Simulation summary

r2SCAN+rVV10 run on W_3 cluster on Si(111):H with each top-layer Si atom bonded to one H, lowest-energy configuration found, surface reaction allowed (remark: it reacts with the surface, and a lower structure may well be missing) finished: shortest W-W bond length in the cluster = 2.42 Å, nearest-neighbor distance to a surface H atom = 1.72 Å, net Bader charge of the cluster = 1.71 e, cluster-projected net spin moment, Hirshfeld scheme = 0.0 μ_B, E_adh (vs. isolated cluster at its as-adsorbed geometry, positive if bound) = 8.96 eV
r2SCAN+rVV10 run on 6-atom W cluster on the bare MgO(100) surface, lowest-energy 3D or upright configuration finished: shortest W-W bond length in the cluster = 2.29 Å, nearest-neighbor distance to a surface O atom = 2.08 Å, net Bader charge of the cluster = -0.15 e, cluster-projected net spin moment, Hirshfeld scheme = 0.0 μ_B, E_adh (vs. isolated cluster at its as-adsorbed geometry, positive if bound) = 4.60 eV
r2SCAN+rVV10 run on a 5-atom W cluster on bare CoSi2(111), ending in a Si-Co-Si trilayer, lowest heaped or upright form finished: shortest W-W bond length in the cluster = 2.47 Å, nearest-neighbor distance to a surface Si atom = 2.44 Å, net Bader charge of the cluster = 1.51 e, cluster-projected net spin moment, Hirshfeld scheme = 0.8 μ_B, E_adh (vs. isolated cluster at its as-adsorbed geometry, positive if bound) = 18.71 eV
r2SCAN+rVV10 run on a 5-atom W cluster on monolayer h-BN, lowest heaped or upright form finished: shortest W-W bond length in the cluster = 2.27 Å, nearest-neighbor distance to a surface N atom = 2.31 Å, net Bader charge of the cluster = 0.46 e, cluster-projected net spin moment, Hirshfeld scheme = 1.9 μ_B, E_adh (vs. isolated cluster at its as-adsorbed geometry, positive if bound) = 1.83 eV
DFT-PBEsol run on W_2 on bare β-Mo2N-type tetragonal W2N(001), energetically preferred flat adsorption geometry (remark: the surface is metastable, as it has a lower form) finished: shortest W-W bond length in the cluster = 2.53 Å, nearest-neighbor distance to a surface N atom = 1.97 Å, net Bader charge of the cluster = 0.05 e, cluster-projected net spin moment, Hirshfeld scheme = 0.6 μ_B, E_adh (vs. isolated cluster at its as-adsorbed geometry, positive if bound) = 10.10 eV
DFT-PBEsol run on 5-atom W cluster on the Rh(111) surface, energetically preferred flat adsorption geometry finished: shortest W-W bond length in the cluster = 2.50 Å, nearest-neighbor distance to a surface Rh atom = 2.46 Å, net Bader charge of the cluster = 1.97 e, cluster-projected net spin moment, Hirshfeld scheme = 0.0 μ_B, E_adh (vs. isolated cluster at its as-adsorbed geometry, positive if bound) = 19.83 eV
r2SCAN+rVV10 run on a 6-atom W cluster on monolayer 1T-HfS2, lowest flat-lying form (remark: the flat form isn't level) finished: shortest W-W bond length in the cluster = 2.26 Å, nearest-neighbor distance to a surface S atom = 2.32 Å, net Bader charge of the cluster = 2.21 e, cluster-projected net spin moment, Hirshfeld scheme = 0.2 μ_B, E_adh (vs. isolated cluster at its as-adsorbed geometry, positive if bound) = 10.71 eV
r2SCAN+rVV10 run on W_n cluster (n = 4) adsorbed on a 1T-phase PtSe2 monolayer, energetically preferred flat adsorption geometry (remark: the flat form isn't level) finished: shortest W-W bond length in the cluster = 2.35 Å, nearest-neighbor distance to a surface Se atom = 2.41 Å, net Bader charge of the cluster = 1.51 e, cluster-projected net spin moment, Hirshfeld scheme = 0.2 μ_B, E_adh (vs. isolated cluster at its as-adsorbed geometry, positive if bound) = 5.06 eV
r2SCAN+rVV10 run on W4 cluster adsorbed on monolayer MoS2, energetically preferred flat adsorption geometry (remark: the flat form isn't level) finished: shortest W-W bond length in the cluster = 2.30 Å, nearest-neighbor distance to a surface S atom = 2.22 Å, net Bader charge of the cluster = 1.68 e, cluster-projected net spin moment, Hirshfeld scheme = 0.2 μ_B, E_adh (vs. isolated cluster at its as-adsorbed geometry, positive if bound) = 4.55 eV
r2SCAN+rVV10 run on W2 on F-terminated α-Al2O3(0001) (bridging F density 15.3 nm⁻²), lowest-energy 3D or upright configuration finished: shortest W-W bond length in the cluster = 2.11 Å, nearest-neighbor distance to a surface F atom = 2.88 Å, net Bader charge of the cluster = 0.07 e, cluster-projected net spin moment, Hirshfeld scheme = 0.1 μ_B, E_adh (vs. isolated cluster at its as-adsorbed geometry, positive if bound) = 0.30 eV
r2SCAN+rVV10 run on 4-atom W nucleus on low-cristobalite SiO2(101) covered with 4.9 Si-CH3 moieties per nm², lowest-energy 3D or upright configuration finished: shortest W-W bond length in the cluster = 2.23 Å, nearest-neighbor distance to a surface O atom = 2.33 Å, net Bader charge of the cluster = 0.19 e, cluster-projected net spin moment, Hirshfeld scheme = 0.0 μ_B, E_adh (vs. isolated cluster at its as-adsorbed geometry, positive if bound) = 1.57 eV
r2SCAN+rVV10 run on a 2-atom W cluster on bare WC(0001), ending in W, lowest flat-lying form finished: shortest W-W bond length in the cluster = 2.35 Å, nearest-neighbor distance to a surface W atom = 2.50 Å, net Bader charge of the cluster = -0.37 e, cluster-projected net spin moment, Hirshfeld scheme = 0.0 μ_B, E_adh (vs. isolated cluster at its as-adsorbed geometry, positive if bound) = 9.30 eV
DFT-PBEsol run on W cluster of 4 atoms on θ-TaN(0001) with the next N layer fully replaced by NH, energetically preferred flat adsorption geometry (remark: an idealized termination; the flat form isn't level) finished: shortest W-W bond length in the cluster = 2.30 Å, nearest-neighbor distance to a surface N atom = 1.99 Å, net Bader charge of the cluster = 1.97 e, cluster-projected net spin moment, Hirshfeld scheme = 0.9 μ_B, E_adh (vs. isolated cluster at its as-adsorbed geometry, positive if bound) = 5.58 eV
r2SCAN+rVV10 run on a 3-atom W cluster on monolayer MoSe2, lowest flat-lying form (remark: the flat form isn't level) finished: shortest W-W bond length in the cluster = 2.20 Å, nearest-neighbor distance to a surface Se atom = 2.47 Å, net Bader charge of the cluster = 1.03 e, cluster-projected net spin moment, Hirshfeld scheme = 0.1 μ_B, E_adh (vs. isolated cluster at its as-adsorbed geometry, positive if bound) = 3.32 eV
DFT-PBEsol run on 5-atom W cluster on the Ti(0001) surface, energetically preferred flat adsorption geometry (remark: the program warned about an electronic state; the slab's magnetism may be an artefact) finished: shortest W-W bond length in the cluster = 2.47 Å, nearest-neighbor distance to a surface Ti atom = 2.39 Å, cluster-projected net spin moment, Hirshfeld scheme = 0.0 μ_B, E_adh (vs. isolated cluster at its as-adsorbed geometry, positive if bound) = 20.65 eV